DFT results

Task: estimate the r2SCAN+rVV10 on rescaled rev-vdW-DF2 geometries result for Mn in place of one Ta atom 2.2 Å below the Ta(110) surface (remark: the same calculation in rev-vdW-DF2 missed its lab check on pure metals; a lower magnetic state may have been missed).
Answer: ΔE_subst with atomic Mn(g) as source and Ta(s) as sink -3.04 eV

Task: estimate the r2SCAN + SOC + Boltzmann transport with a constant relaxation time result for LaRh6Ge4 in P-6m2, hexagonal (structure optimized with r2SCAN) (remark: the same calculation in r2SCAN missed its lab check on Hall coefficients for a constant mean free path).
Answer: ordinary R_H (B ∥ a, B → 0, 295 K) 3.89 ×10⁻¹⁰ m³/C, R_H (ordinary, B → 0, B ∥ c, T = 295 K, negative if electron-like) -12.5 ×10⁻¹⁰ m³/C and low-field ordinary Hall constant at 295 K, averaged over field directions (positive if hole-like) -1.56 ×10⁻¹⁰ m³/C

Task: estimate the DLPNO-CCSD(T)/CBS//B3LYP-D4 plus ωB97M-V/SMD solvation result for the Hf–N bond-breaking reaction of Hf(OH)3-NH2 (a cluster representing an oxidized hafnium nitride surface) with F⁻ in water (3 added explicit waters, c(etchant) = 1 mol/L, via initial addition of the new group to the metal) (remark: this method missed its lab check; the metal has fewer neighbors than in many solids, so may react far more easily than its film; the metal may hold too few waters; ωB97M-V's barriers on metals are below measured ones).
Answer: Gibbs free energy barrier at 25 °C (largest rise from the reactants or any preceding minimum) 48.7 kJ mol⁻¹ and decadic logarithm of the Eyring–Polanyi rate per bond in s⁻¹ at 25 °C with etchant at 1 mol dm⁻³ 4.3

Q: What does r2SCAN+rVV10 give for one Co atom on a perfect hexagonal SiO2 bilayer sheet without a substrate (at its adsorption site) (remark: this method missed its lab check)?
A: The normal distance to the central plane of the 2D layer is 0.68 Å.

Task: estimate the r2SCAN+rVV10 result for the reaction EtSH → SEt* + H* (dissociative adsorption) on bare Ru(0001) (1.01 nm² cell).
Answer: ZPE(adsorbed state before reaction) − ZPE(separated reactants) 0.05 eV and zero-point vibrational contribution to the energy of reaction, with the separated reactants as the zero of energy and the product as the final state -0.01 eV

Task: estimate the DFT (PBEsol) result for the Ruddlesden–Popper (RP) compound Sr2HfO4 (single-domain (001) film, 0% epitaxial strain, P42/ncm phase, parent Ruddlesden-Popper axes a ≤ b, T = 0 K, fixed strain) (remark: not checked against measurements).
Answer: effective dielectric constant perpendicular to the film plane over a ±1 MV/cm field range 14.7, field-induced polarization perpendicular to the film at 1 MV/cm 1.21 μC/cm2 and stored energy density at an out-of-plane field of 1 MV/cm 0.61 J/cm³

Q: What does r2SCAN+rVV10//rev-vdW-DF2 give for the reaction N(CH3)3* + O* → CH3N(CH2)CH3* + OH* on Mo(110) (remark: the same calculation in rev-vdW-DF2 missed its lab check)?
A: The E_a relative to separately adsorbed reactants is 1.40 eV.

Q: What does transition-state theory on optB88-vdW//r2SCAN+rVV10 (no better than guessing on published processes) give for the initial uptake of (1,3-cyclohexadiene)(p-cymene)ruthenium with no inhibitor on bare Ru(0001) as against amorphous TiO2 with 4.1 × 10¹⁴ OH/cm² (p_precursor = 10 Pa) (remark: r2SCAN+rVV10 missed its lab check on sticking probabilities; first steps on ideal surfaces, not a film's selectivity; one patch of a glass that a learned potential made; the limits are for a further step that takes 1 s or no time; this approach missed its lab check on selectivity; uptake on Ru(0001) may be too high; uptake on TiO2 may be too low)?
A: The lower limit of log10 r_uptake(Ru(0001)) − log10 r_uptake(TiO2) at 250 °C is 0.0, the lower limit of log10 r_uptake(Ru(0001)) − log10 r_uptake(TiO2) at 350 °C is 0.0, the log10(uptake rate on Ru(0001) / uptake rate on TiO2) at 250 °C, upper limit is 1.8 and the log10(uptake rate on Ru(0001) / uptake rate on TiO2) at 350 °C, upper limit is 4.8.

Task: estimate the r2SCAN+rVV10 result for Mo(CO)6/hydroxylated bixbyite Y2O3(111), bridging OH density 3.1 nm⁻² (intact molecule, surface coverage 0.52 nm^-2) (remark: a bond of the surface opens).
Answer: shortest O_ads–Y_surf bond distance 2.35 Å, shortest C_ads–O_surf bond distance 1.26 Å, largest change in Mo-C bond length on adsorption 0.210 Å and largest change in C-O bond length on adsorption 0.207 Å

Task: estimate the HSE06-D3(BJ)//r2SCAN+rVV10 result for the ligand transfer F* + Sn(acac)2 → acac* + SnF(acac), which hands acac to a top Al atom (originally bonded to 4 F and 2 O) on non-crystalline AlOF (lateral cell area of 1.39 nm²) (remark: not checked against measurements; one site of one small amorphous model; the starting site has a lower form).
Answer: reactant adsorption energy before reaction (negative means binding) -1.95 eV, reaction energy before product desorption, relative to the separated reactants 0.25 eV and ΔE_rxn (separated reactants → separated products, lowest-energy surface configuration found) -1.02 eV

Q: What does ωB97M-V//r2SCAN+rVV10 give for InCp adsorbed on hydroxylated β-Ga2O3(010), with 5.8 terminal OH and 5.8 bridging OH per nm² (intact molecule, surface coverage 0.73 nm^-2) (remark: not checked against measurements)?
A: The E_ads (negative for stable adsorption) is -0.83 eV.

Q: What does DFT (PBEsol) give for tantalum segregated at the Mo(110)∥Ru(0001) coincidence interface (solute coverage 1 atom per 1.05 nm², 15:16 coincidence cell, 24.7° rotation, Ru strained 3% and 0.9%) (remark: the same calculation in r2SCAN missed its lab check; an idealized interface, with no sites tried inside the Ru)?
A: The Rice-Wang change in work of separation per solute atom, solute on the Mo fracture surface (negative if embrittling) is 0.08 eV.

Task: estimate the LC-ωPBE-D3(BJ)/SMD//B3LYP-D4 result for Si-Si bond cleavage in Si(OH)3-SiH3 (a cluster model of silicon) by HF in aqueous solution (associative pathway, 4 additional explicit waters, etchant concentration 1 mol/L) (remark: this method missed its lab check).
Answer: Gibbs free energy barrier at 25 °C (largest rise from the reactants or any preceding minimum) 86.3 kJ mol⁻¹ and decadic logarithm of the Eyring–Polanyi rate per bond in s⁻¹ at 25 °C with etchant at 1 mol dm⁻³ -2.3

Q: What does DD-PBE0 on r2SCAN+rVV10 geometries give for anatase TiO2 with 1 Nd for Ti and 1 Ta for Ti in 8 formula units (lowest arrangement found, stress-free, space group P1) (remark: not checked against measurements; 4f levels left out)?
A: The calculated electronic band gap is 3.78 eV.

Task: estimate the RPBE//rev-vdW-DF2 result for dissociation of adsorbed CH3OH into CH3O* and H* on Si-terminated NbSi2(10-12).
Answer: E_a from the adsorbed reactant 0.62 eV and E_a,app (from the gas-phase reactant) 0.55 eV

Q: What does harmonic transition-state theory on optB88-vdW//rev-vdW-DF2 give for the reaction Ru(tmm)* → Ru(CH2C(CH)CH2)* + H* on Al-terminated RuAl(100) (tmm: trimethylenemethane) (remark: the same calculation in rev-vdW-DF2 missed its lab check on barriers; the barrier may be too low, as DFT didn't follow the whole path)?
A: The log10 of the forward rate coefficient in s⁻¹ at 200 °C is -4.5, the log10 of the forward rate coefficient in s⁻¹ at 300 °C is -1.5, the log10 of the forward rate coefficient in s⁻¹ at 400 °C is 0.6 and the log10 of the reverse rate coefficient in s⁻¹ per surface site at 300 °C, for unit coverages of the reacting species is 2.8.